Calculated properties

* tetragonal Hf0.5Zr0.5O2 in P42/nmc with non-compensating O vacancies at 1.56% of the O sites, in-plane cell vectors of the polar phase's (111) plane scaled by 0% biaxial strain, own orientation of lowest energy, one special quasi-random Hf16Zr16O63 cell: r2SCAN (remark: not checked against measurements) average high-frequency dielectric constant ε∞ 5.08
* Sc/Nb co-substituted Pca2₁ ZrO2 (Sc on 12.5% of cation sites, Nb on 12.5% of cation sites), unstressed, disorder represented by a single Zr24Sc4Nb4O64 quasirandom cell: LDA (remark: not checked against measurements) average high-frequency dielectric constant ε∞ 5.69
* tetragonal Hf0.25Zr0.75O2 in P42/nmc with non-compensating O vacancies at 6.25% of the O sites, unstressed, disorder represented by a single Zr24Hf8O60 quasirandom cell: r2SCAN (remark: not checked against measurements) average high-frequency dielectric constant ε∞ 5.92
* monoclinic (P21/c) HfO2 with Al on 12.5% of the cation sites and compensating vacancies on 3.12% of the O sites, with the dopants clustered on neighbouring sites, relaxed lattice, Hf28Al4O62 simulation cell: r²SCAN+rVV10 (remark: not checked against measurements) average high-frequency dielectric constant ε∞ 4.39
* tetragonal (P42/nmc) ZrO2 with Gd on 18.8% of the cation sites and compensating vacancies on 4.69% of the O sites, stress-free, one quasi-random Zr26Gd6O61 cell: r²SCAN+rVV10 (remark: not checked against measurements; the tetragonal cell is distorted, and is tetragonal only on average; nearer to cubic than to tetragonal) average high-frequency dielectric constant ε∞ 4.91
* polar orthorhombic (Pca21) HfO2 with 50% Zr on the cation sites, the dopants filling adjacent cation planes in turn, normal to the a axis, relaxed lattice, Hf16Zr16O64 simulation cell: r2SCAN (remark: not checked against measurements) average high-frequency dielectric constant ε∞ 4.88
* tetragonal P42/nmc Hf0.5Zr0.5O2 with Dy substituting 18.8% of the cation sites and charge-compensating vacancies on 4.69% of the O sites, unstressed, disorder represented by a single Hf13Zr13Dy6O61 quasirandom cell: PBEsol (remark: not checked against measurements; the tetragonal cell is distorted, and is tetragonal only on average; nearer to cubic than to tetragonal) average high-frequency dielectric constant ε∞ 5.16
* monoclinic (P21/c) Hf0.5Zr0.5O2 with Tm on 18.8% of the cation sites and compensating vacancies on 4.69% of the O sites, stress-free, one quasi-random Hf13Zr13Tm6O61 cell: HSE06 (remark: not checked against measurements) average high-frequency dielectric constant ε∞ 4.19
* Be-doped monoclinic Hf0.5Zr0.5O2 (P21/c) with Be on 9.38% of cation sites and charge-compensating vacancies on 4.69% of O sites, unstressed, disorder represented by a single Zr15Hf14Be3O61 quasirandom cell: PBEsol (remark: not checked against measurements) average high-frequency dielectric constant ε∞ 4.85
* tetragonal (P42/nmc) HfO2 doped with 12.5 at.% Sn (cation basis), unstressed, disorder represented by a single Hf28Sn4O64 quasirandom cell: HSE06 (remark: not checked against measurements; the tetragonal cell is distorted, and is tetragonal only on average) average high-frequency dielectric constant ε∞ 4.37
* tetragonal P42/nmc Hf0.5Zr0.5O2 with Sr substituting 3.12% of the cation sites and charge-compensating vacancies on 1.56% of the O sites, in-plane cell vectors of the polar phase's (111) plane scaled by +2% biaxial strain, own orientation of lowest energy, one special quasi-random Zr16Hf15SrO63 cell: PBEsol (remark: not checked against measurements; the tetragonal cell is distorted, and is tetragonal only on average) average high-frequency dielectric constant ε∞ 5.26
* La-doped ferroelectric ZrO2 (Pca21, 6.25% cation substitution, 1.56% of O sites vacant for charge compensation) with dopants filling adjacent (001) cation planes one after another, relaxed lattice, Zr30La2O63 simulation cell: r²SCAN+rVV10 (remark: not checked against measurements) average high-frequency dielectric constant ε∞ 5.02
* polar orthorhombic (Pca21) ZrO2 with Ta on 12.5% of the cation sites and N on 6.25% of the anion sites, stress-free, one quasi-random Zr28Ta4O60N4 cell: LDA (remark: not checked against measurements) average high-frequency dielectric constant ε∞ 5.88
* polar orthorhombic (Pca2_1) Hf0.5Zr0.5O2, La on 6.25% of cation sites, Ce on 3.12% of cation sites, compensating O vacancies on 1.56% of O sites, unstressed, disorder represented by a single Zr15Hf14La2CeO63 quasirandom cell: LDA (remark: not checked against measurements) average high-frequency dielectric constant ε∞ 5.39
* tetragonal (P42/nmc) Hf0.5Zr0.5O2 doped with 9.38 at.% Ti (cation basis), unstressed, disorder represented by a single Zr15Hf14Ti3O64 quasirandom cell: PBEsol (remark: not checked against measurements; the tetragonal cell is distorted, and is tetragonal only on average) average high-frequency dielectric constant ε∞ 5.44
* Lu/Nb co-substituted Pca2₁ ZrO2 (Lu on 3.12% of cation sites, Nb on 3.12% of cation sites), unstressed, disorder represented by a single Zr30LuNbO64 quasirandom cell: r2SCAN (remark: not checked against measurements) average high-frequency dielectric constant ε∞ 5.06